HfPt<sub>4</sub> [P4/m] by r²SCAN → mass per unit volume 19.97 g/cm³, energy above the convex hull of competing phases 24 meV atom⁻¹, cohesive energy of the solid 6.73 eV/atom, electronic density of states at the Fermi level N(E<sub>F</sub>) 0.62 per eV per atom
AlGe<sub>3</sub>Te<sub>5</sub> [P3m1], NM calculation by r²SCAN+rVV10 → mass per unit volume 5.96 g/cm³, cohesive energy of the solid 3.33 eV/atom, electronic density of states at the Fermi level N(E<sub>F</sub>) 0.28 per eV per atom
Zn3AlAsSe3 [C2221] by r²SCAN → mass per unit volume 4.88 g/cm³, energy above the convex hull of competing phases 10 meV atom⁻¹, cohesive energy of the solid 3.09 eV/atom
Mg<sub>9</sub>Zn<sub>2</sub>As<sub>4</sub>Te<sub>5</sub> [R-3m] by r²SCAN+rVV10 → mass per unit volume 4.68 g/cm³, energy above the convex hull of competing phases 16 meV atom⁻¹, cohesive energy of the solid 3.02 eV/atom
2H-CuScO2 [P63/mmc] by r²SCAN+U → mass per unit volume 4.57 g/cm³
Ca2AlZr3N4 [P63/mmc] by r²SCAN → mass per unit volume 4.82 g/cm³, energy above the convex hull of competing phases 95 meV atom⁻¹, cohesive energy of the solid 5.85 eV/atom, electronic density of states at the Fermi level N(E<sub>F</sub>) 0.36 per eV per atom
In<sub>11</sub>CrW<sub>12</sub>O<sub>48</sub> [Fmmm] by r²SCAN+U → mass per unit volume 8.25 g/cm³, energy above the convex hull of competing phases 3 meV atom⁻¹
Sc<sub>3</sub>Cu<sub>2</sub>Ga [Fd-3m] by r²SCAN → mass per unit volume 5.25 g/cm³, energy above the convex hull of competing phases 56 meV atom⁻¹, cohesive energy of the solid 4.15 eV/atom, electronic density of states at the Fermi level N(E<sub>F</sub>) 0.48 per eV per atom
Ba<sub>9</sub>Ge<sub>3</sub>N<sub>10</sub> [P6<sub>3</sub>/m] by r²SCAN → mass per unit volume 5.51 g/cm³, energy above the convex hull of competing phases 56 meV atom⁻¹, cohesive energy of the solid 4.19 eV/atom
CsTe<sub>4</sub> [P2<sub>1</sub>/c] by r²SCAN+rVV10 → mass per unit volume 5.27 g/cm³, energy above the convex hull of competing phases 0 meV atom⁻¹, cohesive energy of the solid 2.64 eV/atom
TcPt4 [R-3m], no spin by r²SCAN → mass per unit volume 19.42 g/cm³, cohesive energy of the solid 5.89 eV/atom, electronic density of states at the Fermi level N(E<sub>F</sub>) 1.027 per eV per atom
trigallium heptachloride (Ga<sub>3</sub>Cl<sub>7</sub>) [Pna2<sub>1</sub>] by r²SCAN+rVV10 → mass per unit volume 2.88 g/cm³, energy above the convex hull of competing phases 14 meV atom⁻¹, cohesive energy of the solid 3.12 eV/atom; vs lab value: density 2.74 g/cm³
NiPt2InSb2 [P63/mmc] by r²SCAN → mass per unit volume 11.57 g/cm³, energy above the convex hull of competing phases 5 meV atom⁻¹, cohesive energy of the solid 4.39 eV/atom, electronic density of states at the Fermi level N(E<sub>F</sub>) 0.41 per eV per atom
TiOsO3 [R-3] by r²SCAN+U+rVV10 → mass per unit volume 9.10 g/cm³, energy above the convex hull of competing phases 453 meV atom⁻¹
LiAg2SbS4 [I-4] by r²SCAN+rVV10 → mass per unit volume 4.29 g/cm³, energy above the convex hull of competing phases 22 meV atom⁻¹, cohesive energy of the solid 3.32 eV/atom
NaSnGe<sub>4</sub>N<sub>7</sub> [P31c], NM calculation by r²SCAN → mass per unit volume 5.54 g/cm³, cohesive energy of the solid 4.22 eV/atom
Hf<sub>3</sub>Ta<sub>2</sub>Si<sub>3</sub> [P6<sub>3</sub>/mcm] by r²SCAN → mass per unit volume 11.77 g/cm³, energy above the convex hull of competing phases 24 meV atom⁻¹, cohesive energy of the solid 6.91 eV/atom, electronic density of states at the Fermi level N(E<sub>F</sub>) 0.51 per eV per atom
CuBeAlO<sub>3</sub> [R-3m] by r²SCAN → mass per unit volume 4.63 g/cm³, energy above the convex hull of competing phases 6 meV atom⁻¹, cohesive energy of the solid 5.81 eV/atom
ErMg<sub>8</sub> [P3m1] by r²SCAN → mass per unit volume 2.81 g/cm³, energy above the convex hull of competing phases 43 meV atom⁻¹, electronic density of states at the Fermi level N(E<sub>F</sub>) 0.53 per eV per atom
europium calcium oxoborate (Ca<sub>4</sub>EuO(BO<sub>3</sub>)<sub>3</sub>) [Cm] by r²SCAN → mass per unit volume 3.71 g/cm³, energy above the convex hull of competing phases 0 meV atom⁻¹, cohesive energy of the solid 6.33 eV/atom
KYAu<sub>4</sub> [P6/mmm] by r²SCAN → mass per unit volume 9.86 g/cm³, energy above the convex hull of competing phases 53 meV atom⁻¹, cohesive energy of the solid 3.69 eV/atom, electronic density of states at the Fermi level N(E<sub>F</sub>) 0.26 per eV per atom
K2CuCl3 [Pnma] by r²SCAN+rVV10 → mass per unit volume 2.75 g/cm³, energy above the convex hull of competing phases 0 meV atom⁻¹, cohesive energy of the solid 3.39 eV/atom
NaSn<sub>2</sub>Sb<sub>2</sub> [R-3m] by r²SCAN+rVV10 → mass per unit volume 5.54 g/cm³, cohesive energy of the solid 2.93 eV/atom, electronic density of states at the Fermi level N(E<sub>F</sub>) 0.452 per eV per atom
CuSc15O16(SeO3)8 [P1] by r²SCAN → mass per unit volume 3.92 g/cm³, cohesive energy of the solid 5.70 eV/atom
Fe<sub>2</sub>VAl [R3m] by r²SCAN → mass per unit volume 6.94 g/cm³, energy above the convex hull of competing phases 35 meV atom⁻¹, cohesive energy of the solid 4.63 eV/atom
strontium monoxide (SrO) [P6<sub>3</sub>/mmc] by r²SCAN → mass per unit volume 5.03 g/cm³, cohesive energy of the solid 5.26 eV/atom; vs lab value: SrO (Fm-3m): density 5.04 g/cm³, cohesive energy 5.2 eV per atom (atomization enthalpy at 298 K, from measured heats, thermochemical cycle)
ordered Co<sub>3</sub>Ge<sub>0.5</sub>Si<sub>0.5</sub> [P-3m1] by r²SCAN → mass per unit volume 8.58 g/cm³, energy above the convex hull of competing phases 104 meV atom⁻¹, cohesive energy of the solid 4.66 eV/atom, electronic density of states at the Fermi level N(E<sub>F</sub>) 0.72 per eV per atom
PaZrBi [I4/mmm] by GGA-PBEsol → mass per unit volume 11.45 g/cm³, energy above the convex hull of competing phases 219 meV atom⁻¹, electronic density of states at the Fermi level N(E<sub>F</sub>) 1.63 per eV per atom
Zr<sub>5</sub>Pb<sub>3</sub>O [P6<sub>3</sub>/mcm] by GGA-PBEsol → mass per unit volume 10.10 g/cm³, energy above the convex hull of competing phases 27 meV atom⁻¹, electronic density of states at the Fermi level N(E<sub>F</sub>) 0.51 per eV per atom
Th<sub>2</sub>Ge<sub>2</sub>SiTe [Ama2] by r²SCAN → mass per unit volume 8.38 g/cm³, energy above the convex hull of competing phases 32 meV atom⁻¹, cohesive energy of the solid 5.30 eV/atom, electronic density of states at the Fermi level N(E<sub>F</sub>) 0.26 per eV per atom
β-trimagnesium diarsenide by r²SCAN+rVV10 → mass per unit volume 3.52 g/cm³, energy above the convex hull of competing phases 20 meV atom⁻¹, cohesive energy of the solid 3.07 eV/atom; vs lab value: Mg3As2 (Mn2O3 type, Ia-3): density 3.148 g/cm³
Li<sub>3</sub>Cu(SO<sub>4</sub>)<sub>2</sub>·2H<sub>2</sub>O [P1] by r²SCAN → mass per unit volume 2.48 g/cm³, energy above the convex hull of competing phases 31 meV atom⁻¹, cohesive energy of the solid 4.16 eV/atom